Simulation summary

BaSe3 (space group C2/m) was studied in optB86b-vdW (remark: doubtful), where its total energy with respect to the P-421m structure equals 71.86 meV per atom.